Computed values

Task: estimate the r2SCAN+rVV10 result for H2 adsorbed on a full inhibitor layer of ethanol (bound by EtOH + OH* → C2H5O* + H2O; 4.1 per nm²) on a-TiO2 with a surface OH coverage of 4.1 per nm² (1.46 nm² supercell) (remark: this method missed its lab check on layers' densities and losses; one patch of a glass that a learned potential made).
Answer: energy change on adsorption of the intact molecule (negative if bound) -0.09 eV

Q: What does HSE06-D3(BJ)//r2SCAN+rVV10 give for MoOF4 adsorbed on a-HfO2 with a surface OH coverage of 6.7 per nm² (1.19 nm² supercell) (remark: not checked against measurements; includes a rearrangement of the surface; one patch of a glass that a learned potential made; the adsorbed molecule has a nearly broken bond)?
A: The energy change on adsorption of the intact molecule (negative if bound) is -2.30 eV.

Task: estimate the r2SCAN+rVV10 result for Mo(CO)6 adsorbed on a full inhibitor layer of 1,3-dimethylimidazol-2-ylidene (bound by IMe → C5H7N2* + ½ H2; 3.4 per nm²) on pristine W(110) (1.48 nm² supercell) (remark: not checked against measurements).
Answer: energy change on adsorption of the intact molecule (negative if bound) -0.55 eV

Q: What does ωB97M-V//r2SCAN+rVV10 give for diethyl sulfide adsorbed on methyl-terminated amorphous SiO2 with residual OH (2.8 Si-CH3 and 1.4 OH per nm²), a model of SiOCH (1.45 nm² supercell) (remark: not checked against measurements; one patch of a glass that a learned potential made; the slab may have a lower form)?
A: The energy change on adsorption of the intact molecule (negative if bound) is -0.75 eV.

Q: What does r2SCAN+rVV10 give for MoO2Cl2 adsorbed on a full inhibitor layer of HCOOH (bound by HCOOH + NH2* → CHO2* + NH3; 4.3 per nm²) on NH2/NH-terminated amorphous Si3N4 (4.3 NH2/nm², 4.3 NH/nm²) (1.16 nm² supercell) (remark: not checked against measurements; one patch of a glass that a learned potential made; the slab has a lower form)?
A: The energy change on adsorption of the intact molecule (negative if bound) is -0.99 eV.

Q: What does rev-vdW-DF2//r2SCAN+rVV10 give for hexamethyldisilazane adsorbed on bare Cu(111) (0.88 nm² cell) (remark: this method missed its lab check on desorption; crowded by its periodic images)?
A: The energy change on adsorption of the intact molecule (negative if bound) is -0.64 eV.

Task: estimate the rev-vdW-DF2//r2SCAN+rVV10 result for H2 adsorbed on amorphous Al2O3 slab with a surface OH density of 7.2 nm⁻² after a single ligand exchange between Ru(EtCp)2 and O-H* giving O-Ru(EtCp)* and HEtCp (1.11 nm² supercell) (remark: not checked against measurements; one patch of a glass that a learned potential made; the adsorbed molecule has a nearly broken bond; the slab has a lower form).
Answer: energy change on adsorption of the intact molecule (negative if bound) -0.15 eV

Task: estimate the optB88-vdW//r2SCAN+rVV10 result for tricarbonyl(cycloheptatriene)molybdenum adsorbed on a full inhibitor layer of butanal (bound by butanal → C4H7O* + ½ H2; 5.9 per nm²) on pristine Mo(110) (1.54 nm² supercell) (remark: not checked against measurements).
Answer: energy change on adsorption of the intact molecule (negative if bound) -0.71 eV